DFT results

When β-Sn (I41/amd) is calculated with r2SCAN, the mean density of states in a window of roughly ±0.2 eV centred on E_F is 0.442 states/eV per atom, the ⟨v_F⟩ is 13.38 10⁵ m/s, the orientationally averaged unscreened plasma frequency is 9.053 eV, the free-carrier plasma energy in the ab plane is 9.310 eV, the c-axis unscreened plasma energy is 8.516 eV and the orientation-averaged ρλ product is 8.612 10⁻¹⁶ Ω m².

We ran PBE on rutile-type osmium(IV) oxide and found that its mean density of states in a window of roughly ±0.2 eV centred on E_F is 0.447 states/eV per atom.

We ran LDA on tetragonal VMoC (No. 119) and found that its mean density of states in a window of roughly ±0.2 eV centred on E_F is 0.690 states/eV per atom.

When hexagonal close-packed zirconium is calculated with r2SCAN, the mean density of states in a window of roughly ±0.2 eV centred on E_F is 0.849 states/eV per atom and the ⟨v_F⟩ is 3.761 10⁵ m/s.